Relaxed structures from a DFT study of these cases:
- Sc in place of one Co atom 0.2 Å below the Al/Co-terminated CoAl(110) surface
- Sc in place of one Co atom 2.1 Å below the Al/Co-terminated CoAl(110) surface
- Sc in place of one Co atom 4.1 Å below the Al/Co-terminated CoAl(110) surface

They can include metastable forms, forms that only their symmetry keeps from distorting, and reference structures, such as a clean host or a free molecule. Many lattices were held, and may come from another functional. Learned potentials proposed many of the starting structures, and made any amorphous part.

A slab (36 Al, 35 Co and 1 Sc atoms), relaxed in rev-vdW-DF2 with the first 24 atoms held:
72
Lattice="8.509 0 0 -2.8363 8.0223 0 0 0 23.5" pbc="T T F"
Al 0 0 5.5
Co 6.145 0.669 5.5
Al 3.782 1.337 5.5
Co 1.418 2.006 5.5
Al -0.945 2.674 5.5
Co 5.2 3.343 5.5
Al 2.836 4.011 5.5
Co 0.473 4.68 5.5
Al -1.891 5.348 5.5
Co 4.255 6.017 5.5
Al 1.891 6.685 5.5
Co -0.473 7.354 5.5
Co 4.255 0 7.506
Al 1.891 0.669 7.506
Co -0.473 1.337 7.506
Al 5.673 2.006 7.506
Co 3.309 2.674 7.506
Al 0.945 3.343 7.506
Co -1.418 4.011 7.506
Al 4.727 4.68 7.506
Co 2.364 5.348 7.506
Al 0 6.017 7.506
Co -2.364 6.685 7.506
Al 3.782 7.354 7.506
Al 0 0 9.512
Co 6.146 0.671 9.511
Al 3.781 1.338 9.498
Co 1.415 2.007 9.51
Al -0.946 2.675 9.514
Co 5.202 3.344 9.515
Al 2.836 4.011 9.5
Co 0.471 4.678 9.515
Al -1.891 5.347 9.514
Co 4.258 6.015 9.51
Al 1.892 6.684 9.498
Co -0.473 7.352 9.511
Co 4.254 0 11.49
Al 1.882 0.667 11.509
Co -0.472 1.342 11.53
Al 5.677 2.012 11.522
Co 3.304 2.674 11.498
Al 0.94 3.345 11.526
Co -1.418 4.011 11.538
Al 4.733 4.677 11.526
Co 2.368 5.348 11.498
Al -0.004 6.01 11.522
Co 6.144 6.681 11.53
Al 3.791 7.355 11.509
Co 6.165 0.666 13.485
Al 3.778 1.326 13.488
Co 1.42 1.995 13.501
Co 5.206 3.343 13.521
Al 2.836 4.011 13.513
Co 0.466 4.679 13.521
Co 4.252 6.027 13.501
Al 1.894 6.696 13.488
Co -0.493 7.356 13.485
Al 0 0 13.571
Al -0.949 2.703 13.592
Al 6.621 5.319 13.592
Co 4.254 0 15.4
Co 3.382 2.632 15.421
Co 2.29 5.389 15.421
Co -0.485 1.421 15.5
Co 6.157 6.6 15.5
Al 5.629 1.865 15.573
Al 1.124 3.291 15.584
Al 4.548 4.731 15.584
Al 0.044 6.158 15.573
Al 1.886 0.662 15.655
Al 3.786 7.359 15.655
Sc -1.418 4.012 16.387

A slab (36 Al, 35 Co and 1 Sc atoms), relaxed in rev-vdW-DF2 with the first 24 atoms held:
72
Lattice="8.509 0 0 -2.8363 8.0223 0 0 0 23.5" pbc="T T F"
Al 0 0 5.5
Co 6.145 0.669 5.5
Al 3.782 1.337 5.5
Co 1.418 2.006 5.5
Al -0.945 2.674 5.5
Co 5.2 3.343 5.5
Al 2.836 4.011 5.5
Co 0.473 4.68 5.5
Al -1.891 5.348 5.5
Co 4.255 6.017 5.5
Al 1.891 6.685 5.5
Co -0.473 7.354 5.5
Co 4.255 0 7.506
Al 1.891 0.669 7.506
Co -0.473 1.337 7.506
Al 5.673 2.006 7.506
Co 3.309 2.674 7.506
Al 0.945 3.343 7.506
Co -1.418 4.011 7.506
Al 4.727 4.68 7.506
Co 2.364 5.348 7.506
Al 0 6.017 7.506
Co -2.364 6.685 7.506
Al 3.782 7.354 7.506
Co 6.144 0.672 9.516
Al 3.786 1.338 9.502
Co 1.418 2.006 9.51
Al 7.559 2.674 9.502
Co 5.202 3.339 9.516
Al 2.834 4.015 9.511
Co 0.465 4.677 9.505
Al -1.891 5.353 9.51
Co 4.255 6.017 9.519
Al 1.892 6.681 9.511
Co -0.465 7.357 9.505
Al -2.833 8.019 9.511
Co 4.25 0.011 11.513
Al 1.895 0.671 11.509
Co 8.029 1.347 11.507
Co 3.317 2.665 11.507
Al 0.942 3.342 11.509
Co -1.413 4.001 11.513
Al 4.733 4.67 11.516
Co 2.369 5.35 11.534
Al 0 6.018 11.509
Co 6.141 6.684 11.534
Al 3.777 7.364 11.516
Al 5.673 2.006 11.563
Al 0.068 0.113 13.52
Co 6.154 0.626 13.544
Co 1.419 2.006 13.501
Co 5.193 3.386 13.544
Al 2.769 3.9 13.521
Co 0.504 4.657 13.517
Al -1.745 5.315 13.527
Al 1.747 6.719 13.527
Co -0.503 7.377 13.517
Al 3.796 1.346 13.557
Al 7.55 2.667 13.558
Sc 4.255 6.017 13.952
Co 8.022 1.302 15.484
Co 3.326 2.711 15.484
Co 7.082 4.025 15.485
Co 2.432 5.363 15.494
Co 6.078 6.672 15.494
Co 1.429 8.012 15.485
Al 0.002 6.019 15.641
Al 1.91 0.695 15.65
Al 5.674 2.007 15.694
Al 0.928 3.319 15.651
Al 4.793 4.536 16.174
Al 3.718 7.5 16.173

A slab (36 Al, 35 Co and 1 Sc atoms), relaxed in rev-vdW-DF2 with the first 24 atoms held:
72
Lattice="8.509 0 0 -2.8363 8.0223 0 0 0 23.5" pbc="T T F"
Al 0 0 5.5
Co 6.145 0.669 5.5
Al 3.782 1.337 5.5
Co 1.418 2.006 5.5
Al -0.945 2.674 5.5
Co 5.2 3.343 5.5
Al 2.836 4.011 5.5
Co 0.473 4.68 5.5
Al -1.891 5.348 5.5
Co 4.255 6.017 5.5
Al 1.891 6.685 5.5
Co -0.473 7.354 5.5
Co 4.255 0 7.506
Al 1.891 0.669 7.506
Co -0.473 1.337 7.506
Al 5.673 2.006 7.506
Co 3.309 2.674 7.506
Al 0.945 3.343 7.506
Co -1.418 4.011 7.506
Al 4.727 4.68 7.506
Co 2.364 5.348 7.506
Al 0 6.017 7.506
Co -2.364 6.685 7.506
Al 3.782 7.354 7.506
Al 3.758 1.399 9.432
Al 1.915 6.623 9.432
Al 0 0 9.508
Co 1.405 2.015 9.528
Al 7.56 2.672 9.51
Co 5.199 3.357 9.526
Co 0.474 4.665 9.526
Al -1.887 5.351 9.51
Co 4.268 6.007 9.528
Co 6.125 0.661 9.556
Al 2.836 4.011 9.55
Co -0.452 7.361 9.556
Co 7.998 1.355 11.55
Co -1.418 4.011 11.546
Co -2.325 6.668 11.55
Sc 4.255 0 11.63
Al 1.742 0.716 11.562
Al 5.733 2.131 11.56
Co 3.319 2.633 11.569
Al 0.959 3.346 11.571
Al 4.715 4.676 11.571
Co 2.354 5.389 11.569
Al -0.06 5.892 11.56
Al 3.931 7.306 11.562
Co 6.108 0.655 13.523
Co -0.434 7.368 13.523
Al 0 0 13.61
Co 1.402 2.014 13.577
Al 7.558 2.668 13.605
Co 5.201 3.36 13.576
Al 2.837 4.011 13.614
Co 0.472 4.663 13.576
Al -1.884 5.355 13.605
Co 4.272 6.008 13.577
Al 3.745 1.438 13.777
Al 1.928 6.584 13.777
Co -0.469 1.333 15.528
Co -1.418 4.011 15.511
Co 6.142 6.69 15.528
Co 4.255 0 15.575
Co 3.284 2.736 15.617
Co 2.389 5.287 15.617
Al 1.89 0.667 15.742
Al 5.68 2.011 15.744
Al 0.917 3.337 15.748
Al 4.757 4.686 15.748
Al -0.006 6.012 15.745
Al 3.784 7.357 15.742
